Task: estimate the r2SCAN-D4//ωB97X-D3(BJ) result for the reaction IrCl2(NH2)(g) → IrCl2(g) + NH2(g) (remark: not checked against measurements).
Answer: bond dissociation energy (BDE) at 0 K 2.68 eV

Task: estimate the r2SCAN-D4//ωB97X-D3(BJ) result for the gas-phase dissociation HfCpH → HfH + Cp (remark: not checked against measurements; a ground state's spin is unsure; a structure keeps a stray imaginary mode).
Answer: bond dissociation energy (BDE) at 0 K 4.55 eV

Task: estimate the CCSD(T)//ωB97X-D3(BJ) result for SiOBr2 → SiOBr + Br (gas phase) (remark: not checked against measurements).
Answer: bond dissociation energy (BDE) at 0 K 3.51 eV

Task: estimate the ωB97M-V//ωB97X-D3(BJ) result for WClBr2 → WBr2 + Cl (gas phase) (remark: not checked against measurements).
Answer: bond dissociation energy (BDE) at 0 K 4.43 eV